Computed values

p(2×2) asymmetric-dimer reconstruction of clean Ge(100), Cl atom (bonded to Zr, and to Ge of the surface) of intact adsorbed ZrCl4, coverage 0.78 per nm² by HSE06 ΔSCF on r2SCAN+rVV10 geometries (remark: not checked against measurements) => Cl 2p3/2 XPS chemical shift referenced to the Cl atom bonded to Zr in the free ZrCl₄ molecule -2.03 eV
hydroxylated m-HfO₂(1̄11) slab with 2.3 singly coordinated and 2.3 bridge-bonded OH groups per nm² of surface, Cl atom (bonded to Si, and to Hf of the surface) of intact adsorbed SiCl2, coverage 0.76 per nm² by HSE06 ΔSCF on r2SCAN+rVV10 geometries (remark: not checked against measurements; at best metastable, as a reacted form is lower) => Cl 2p3/2 XPS chemical shift referenced to the Cl atom bonded to Si in the free SiCl₂ molecule -2.54 eV
bare Pt(111), Cl atom (in Cl2Si; bonded to Si; one of 2 alike) of reacted Si2Cl6 (split into Cl3Si (on Pt), Cl2Si (on Pt) and Cl (on Pt)), coverage 0.94 per nm² by r2SCAN ΔSCF on r2SCAN+rVV10 geometries (remark: not checked against measurements; other products may be lower) => ΔBE(Cl 2p3/2) vs. Cl bonded to Si in Si₂Cl₆(g) (adsorbate-free surface work function Φ added) -2.00 eV, Cl 2p3/2 BE shift, initial-state part (adsorbate-free surface WF added, reference: Cl bonded to Si in gas-phase Si₂Cl₆) 0.10 eV, electronic relaxation part of the work-function-corrected chlorine 2p3/2 XPS shift vs. Cl attached to Si in Si₂Cl₆ vapour (Φ of the adsorbate-free surface added) -2.10 eV
bare β-Si₃N₄ (101̄0) surface, Cl atom (bonded to Si) of intact adsorbed SiH2Cl2, coverage 0.76 per nm² by PBEsol ΔSCF on r2SCAN+rVV10 geometries (remark: not checked against measurements; at best metastable, as a reacted form is lower) => Cl 2p3/2 XPS chemical shift referenced to the Cl atom bonded to Si in the free SiH₂Cl₂ molecule -0.25 eV
gaseous dichlorodimethylsilane (SiMe2Cl2), Cl atom (bonded to Si; one of 2 alike), isolated molecule by CCSD(T) with a fixed core hole on r2SCAN+rVV10 geometries => Cl 2p3/2 XPS chemical shift referenced to the Cl atom bonded to H in the free HCl molecule -1.46 eV
(2×2) phase of fcc-site O on Ir(111) at 1/4 ML coverage, Cl atom (bonded to Ir of the surface) of reacted WOCl4 (split into Cl3OW (on Ir and O) and Cl (on Ir)), coverage 0.98 per nm² by r2SCAN ΔSCF on r2SCAN+rVV10 geometries (remark: not checked against measurements; other products may be lower) => ΔBE(Cl 2p3/2) vs. Cl bonded to W in WOCl₄(g) (adsorbate-free surface work function Φ added) -3.48 eV, Cl 2p3/2 BE shift, initial-state part (adsorbate-free surface WF added, reference: Cl bonded to W in gas-phase WOCl₄) -0.80 eV, electronic relaxation part of the work-function-corrected chlorine 2p3/2 XPS shift vs. Cl attached to W in WOCl₄ vapour (Φ of the adsorbate-free surface added) -2.68 eV
uncovered (110) face of molybdenum, Cl atom (bonded to 3 Mo of the surface) of reacted WOCl4 (split into Cl3OW (on Mo) and Cl (on Mo)), coverage 0.89 per nm² by PBEsol ΔSCF on r2SCAN+rVV10 geometries (remark: not checked against measurements; other products may be lower) => ΔBE(Cl 2p3/2) vs. Cl bonded to W in WOCl₄(g) (adsorbate-free surface work function Φ added) -1.84 eV
uncovered (0001) face of cobalt, Cl atom (bonded to Ta, and to Co of the surface; one of 2 alike) of intact adsorbed TaCl5, coverage 1.19 per nm² by RPBE ΔSCF on r2SCAN+rVV10 geometries (remark: not checked against measurements) => ΔEB(Cl 2p3/2) + Φ(adsorbate-free surface), relative to the average over 5 Cl bonded to Ta in gaseous TaCl₅ -2.26 eV